First-principles data

gas-phase reaction InH2(NEt2) → InH2 + NEt2 | ωB97M(2)//PBE0-D3(BJ) (remark: not checked against measurements) | bond dissociation enthalpy (BDE) at 298 K: 271.3 kJ/mol
indium gallium oxide (amorphous, 1 In per 5 Ga), O atom (bonded to 3 Ga; 3.99 Å from the defect) at an O vacancy holding one H (charge -1; as H on metal; the missing O was bonded to 3 Ga; nearest metals Ga at 1.8 Å, Ga at 1.9 Å, Ga at 2.2 Å, Ga at 3.3 Å and Ga at 3.9 Å) | LAK on r²SCAN geometries (remark: such values missed their lab check; a learned potential made the glass; metals trap two of the electrons, and in HSE06 such forms are almost never as stable as charge +1) | ¹⁷O quadrupolar coupling constant C_Q: 4.71 MHz
a-WO3 with 4.1 OH/nm² (W native oxide model), tricarbonyl(trimethylenemethane)ruthenium adsorbed on a full inhibitor layer of butylphosphonic acid (bound by BuPO3H2 + OH* → PC4H10O3* + H2O; 1.4 per nm²), less one molecule per cell,, 1.46 nm² cell, gas at 10 Pa | transition-state theory on rev-vdW-DF2//r²SCAN+rVV10 (remark: not checked against measurements; one patch of a glass that a learned potential made; with estimated vibrations) | log10 of the equilibrium fractional coverage by the intact molecule at 250 °C, ignoring reactions: -8.5
decomposition of adsorbed Rh(acac)3 to adsorbed Rh(acac)2 and adsorbed acetylacetonate on the rhodium (111) surface precovered with 7.6 hydrogen atoms per square nanometer, 1.57 nm² cell, acac: acetylacetonate | RPBE//rev-vdW-DF2 (remark: any barrier to entering the layer is left out; no saddle, and the path may rise further) | highest energy on the proposed pathway, relative to the vapour-phase reactant: 3.11 eV
step c-[C(CH3)CH2CH2CH2CH](ad) → c-[C(CH3)CH2CH2CHCH](ad) + H(ad) on the Si-terminated (011) facet of PtSi (b < a < c) | RPBE//rev-vdW-DF2 (remark: not checked against measurements) | surface reaction energy ΔE, each adsorbate in its own cell: -0.04 eV
amorphous In-Ga-Zn oxide (In:Ga:Zn = 2:2:1), Ga atom (bonded to 4 O; 2.80 Å from the defect) at interstitial H (charge -1; as a hydroxyl; nearest metals Zn at 2.5 Å, Ga at 2.5 Å, In at 2.7 Å, Ga at 2.8 Å and Ga at 2.8 Å) | r2SCAN (remark: such values missed their lab check; a learned potential made the glass; metals trap two of the electrons, and in HSE06 such forms are almost never as stable as charge +1) | ⁷¹Ga quadrupolar coupling constant C_Q: -18.6 MHz | EFG asymmetry parameter η: 0.36
an extra Sb atom in organosilicate glass (SiCOH) with CH2 as a quarter of its bridges, charge 0, mean over cells' lowest sites | HSE06 on r²SCAN geometries (remark: not checked against measurements; the glass is a bond-switching model) | solution energy relative to a free Sb atom: -0.32 eV
gaseous MoCl(PMe3)2, name: chlorobis(trimethylphosphine)molybdenum | B2GP-PLYP-D3(BJ)//ωB97X-D3(BJ) | relative electronic energy of the sextet (quartet = 0): 0.38 eV | ΔE_elec (doublet − quartet): 0.52 eV
gas-phase reaction GeF4 + NH3 → GeF3(NH2) + HF | CCSD(T)//PBE0-D3(BJ) (remark: not checked against measurements; the barrier from the reactants' complex may be much higher) | one-step activation enthalpy at 298 K relative to the separated reactants: 43.8 kJ/mol
5-atom manganese nucleus on the clean GaN(10-10) surface, lowest form found, unreacted with the surface | rev-vdW-DF2 (remark: the same calculation in r2SCAN+rVV10 missed its lab check) | binding energy per atom relative to isolated adatoms (positive = bound): 0.49 eV | energy required to detach a single atom from the cluster onto the bare surface as an isolated adatom: 0.94 eV | Eb/n relative to isolated gas-phase atoms (positive = bound): 2.82 eV | E_frag (3 + 2 atoms, fragments adsorbed): 1.55 eV
gaseous RuCpI | ωB97X-D3(BJ) | μ: 4.69 D
SiO2(101) (α-cristobalite, 4.9 single Si-OH/nm²), ordered monolayer of the silanetriol C11H26O3Si (O-H* + R-Si(OH)3 → O-Si(OH)2R* + H2O, R = undecyl), 4.9 molecules per nm², 2 per cell | rev-vdW-DF2 (remark: this kind of calculation missed its lab check; such changes were mostly too negative; the silanes aren't cross-linked) | work function shift relative to the uncoated surface, from the vacuum potential step in the absence of band bending: -0.11 eV
gas-phase ion-pair formation e⁻ + Hf(iPr)(OMe)3 → Hf(iPr)(OMe)2⁺ (rearranged) + OCH3⁻ + e⁻ | B2GP-PLYP-D3(BJ)//ωB97X-D3(BJ) (remark: not checked against measurements) | 0 K thermochemical threshold energy: 9.41 eV
*CH2NC + *O → *CHNC + *OH on Mo(111) | rev-vdW-DF2 (remark: not checked against measurements) | surface reaction energy ΔE, each adsorbate in its own cell: 0.30 eV
Si vacancy near the interface of pseudomorphic Si0.75Ge0.25 on Si(001), 3.4 Å into the Si0.75Ge0.25 from interface 1, at a site bonded to 4 Si | HSE06 (remark: one site in one model) | net spin magnetic moment in charge state -1: 1 μ_B | nearest Si–Si spacing across the vacancy for q = -1: 2.82 angstrom | peak single-atom spin from Hirshfeld population analysis, on Si, in the -1 charge state: 0.22 μ_B
a-InGaZnO4 (cooling rate 3 K/ps), Ga atom (bonded to 4 O; 3.36 Å from the defect) at an O vacancy (charge +2; the missing O was bonded to 1 In, 1 Ga and 2 Zn; nearest metals Zn at 2.1 Å, Zn at 2.2 Å, Ga at 2.2 Å, In at 2.3 Å and Ga at 2.9 Å) | r2SCAN (remark: not checked against measurements; a learned potential made the glass; without the cell's charged background, about 0.2 eV higher per unit of positive charge; with the core hole its sign may differ) | Ga 1s BE shift (initial state only) vs. mean Ga BE of the defect-free film: 0.57 eV | initial-state Ga 1s core-level shift (CLS) from the same atom's binding energy in the pristine structure: 0.51 eV
rock-salt ScP in Fm-3m, r2SCAN structure | PBEsol + Boltzmann transport with a constant mean free path (remark: not checked against measurements) | orbital magnetoresistance with the field perpendicular to the current (three-axis average, field × mean free path = 100 T nm): 1.0 % | orbital magnetoresistance with the field perpendicular to the current (three-axis average, field × mean free path = 1000 T nm): 59 % | longitudinal orbital magnetoresistance Δρ/ρ at Bℓ = 100 T nm, averaged over three axes: 0.089 % | longitudinal orbital magnetoresistance Δρ/ρ at Bℓ = 1000 T nm, averaged over three axes: 1.7 %
sublimation Hf2(C6H15NSi)2(NMe2)4(s) → Hf2(C6H15NSi)2(NMe2)4(g) (C6H15NSi has SMILES CC(C)(C)[Si](C)(C)[N-2]), molecular crystal, space group P21/c, 2 formula units per primitive cell | rev-vdW-DF2 (remark: this method missed its lab check on differences between like compounds; this functional's sublimation energies depend on the pseudopotentials) | magnitude of the static lattice energy (vibrations neglected): 155.2 kJ/mol | sublimation enthalpy at 298 K, estimated as the static lattice energy magnitude minus 2RT: 150.2 kJ/mol | ΔE (crystal → unrelaxed gas-phase molecules): 159.5 kJ/mol | energy of the gas-phase optimised molecule relative to the isolated molecule in its crystal conformation: -4.4 kJ/mol
TiO2 in the rutile structure with Be on 1 of the Ti sites and F on 2 of the O sites in 8 formula units, lowest arrangement found, stress-free, space group Cm, the ideal rutile cell's axes a ≤ b | r²SCAN+rVV10 (remark: not checked against measurements) | a-axis lattice constant: 4.585 angstrom | lattice parameter b: 4.628 angstrom | unit cell parameter c: 2.928 angstrom | cell volume divided by the number of formula units: 31.07 Å³ | largest absolute difference between a cell angle and 90°: 0.6 degrees
m-hafnium oxide, N-Si pair (NO–SiHf), charge 0, spin 1/2, on the O site with 4 Hf at a mean 2.20 Å, about C1 symmetry, nucleus: Hf with 6 O at 2.03 to 2.23 Å and 1 N at 2.44 Å, 2.44 Å from the atom with the most spin | DD-PBE0 on HSE06 geometries (remark: this charge is never the stable one; the isotropic part lacks core polarization) | ¹⁷⁷Hf isotropic hyperfine parameter a_iso: -0.75 MHz | ¹⁷⁷Hf anisotropic hyperfine parameter b (A∥ = a + 2b): 2.67 MHz
freestanding (001)-oriented tetragonal ZrO2 (P42/nmc) thin film with a thickness of 6 cation layers, indexed on a 3.6 × 3.6 × 5.2 Å cell, with 2 × (O replaced by NH) on each face per 26 Å² cell | r²SCAN+rVV10 (remark: not checked against measurements) | E_surf (mean of both faces, relative to the crystal and free NH3 and H2O at 0 K): 3.07 J/m² | relative energy ΔE with the bulk m-phase (P21/c) and isolated NH3 and H2O at 0 K as reference states: 886.5 meV per cation | parent bulk phase energy with the monoclinic (P21/c) bulk set to zero: 60.9 meV per cation | energy of reaction of the bare film with NH3 to release H2O, per O replaced by NH (exothermic if negative): 1.147 eV
the reaction Ni(CH2CHCH2)(Cp)* + H* → Ni(CH2CHCH2)* + CpH* on Ni/Si-terminated NiSi(111) | rev-vdW-DF2 (remark: this method puts whole depositions too far uphill) | surface reaction energy ΔE, each adsorbate in its own cell: -1.98 eV
NiSi2 (nickel disilicide), (553) surface, fluorite structure, unreconstructed, terrace ending in a whole Si-Ni-Si layer, vicinal to (111), third lowest-energy edge termination in PBEsol at midway chemical potentials, whose least coordinated atom is Si with 4 neighbours, with 1 more Si atom per period than the crystal and its terraces would have | LDA on rescaled PBEsol geometries (remark: not checked against measurements) | vacuum work function: 4.95 eV
adsorbed tungsten cluster of 3 atoms on single-layer MoSe2, lowest heaped or upright form | r²SCAN+rVV10 | shortest W-W distance in the cluster: 2.20 angstrom | min. distance to a surface selenium atom: 2.47 angstrom | Q_Bader of the cluster: 0.87 e | net Hirshfeld spin moment of the cluster: 1.1 μ_B | energy to detach the cluster from the support with its shape held frozen (positive if bound): 3.18 eV
clean RuAl(110), surface Ru atom (bonded to 6 Al and 4 Ru, and to Cl of the adsorbate; 0.1 Å above the adsorbate-free surface's top heavy atom; one of 3 alike) beside reacted TaCl5 (split into Cl4Ta (on Al and Ru) and Cl (on Al and Ru)), coverage 1.00 per nm² | RPBE ΔSCF on r²SCAN+rVV10 geometries (remark: its lab check passed, but had no case like this; other products may be lower) | Ru 3d5/2 BE shift from the substrate signal: 0.01 eV
180° domain wall on the (10-10) plane in wurtzite Zn0.750Be0.250O, the zigzag inversion boundary IDB*, one random arrangement of 216 sites | HSE06 on r²SCAN+rVV10 geometries (remark: not checked against measurements) | wall energy: 135 mJ/m² | average Peierls-type barrier for one-step motion of a flat domain wall: 259 mJ/m²
elementary step CHNH* → CNH* + H* at the Co/Si-terminated (110) surface of CoSi2 | rev-vdW-DF2 (remark: this method missed its lab check) | Ea from the adsorbed reactant: 1.32 eV
amorphous mixed oxide of indium, gallium and zinc in the atomic proportions 2:3:1, O atom (bonded to 1 In and 2 Ga; 2.62 Å from the defect) at an O vacancy holding one H (charge +1; as H on metal; the missing O was bonded to 1 In and 2 Ga; nearest metals Ga at 1.7 Å, In at 2.0 Å, Ga at 2.8 Å, Ga at 2.9 Å and Ga at 3.3 Å) | HSE06 on r²SCAN geometries (remark: such values missed their lab check; a learned potential made the glass) | ¹⁷O quadrupolar coupling constant C_Q: 5.64 MHz
AlN(0001) (initially 0.75 ML NH2 + 0.25 ML NH3 filling the Al top sites) with 1.0 Br atoms per nm² in place of NH2, 1.00 nm² cell | r²SCAN+rVV10 (remark: the polar slab has an unscreened field) | HOMO level of the slab's upper half relative to vacuum: -5.50 eV | LUMO energy of the top half of the slab with respect to the vacuum level: -1.17 eV
a-Ga2O3, O atom (bonded to 3 Ga; 3.47 Å from the defect) at interstitial H (charge +1; as a hydroxyl; nearest metals Ga at 2.4 Å, Ga at 2.5 Å, Ga at 2.7 Å, Ga at 3.1 Å and Ga at 3.3 Å) | HSE06 on r²SCAN geometries (remark: such values missed their lab check; a learned potential made the glass; includes a lasting rearrangement of the glass) | ¹⁷O quadrupolar coupling constant C_Q: 7.13 MHz
LuTl3 in Pm-3m, no. 221, r2SCAN structure | r²SCAN + SOC + Boltzmann transport with a constant mean free path (remark: the same calculation in r2SCAN missed its lab check) | ordinary RH (295 K, B → 0): -0.121 ×10⁻¹⁰ m³/C
non-crystalline SiCN hydrogenated to 39 at.% H (cell formula Si36N22C28H54), reaction Si-N + H2 → Si-H + H-N of one molecule with one Si-N bond, at one 1.77 Å bond picked as typical, with the attacked Si bonded to 1 N and 3 C, and the leaving N to 3 Si at angles of 113° and 119° to the bond | r²SCAN+rVV10 (remark: the glass is a bond-switching model) | zero-point correction ΔE_ZPE for the intact molecule adjacent to the bond before reaction (vs. isolated molecule and pristine glass): 0.03 eV | ΔZPE of reaction (vs. free molecule + bare glass): 0.25 eV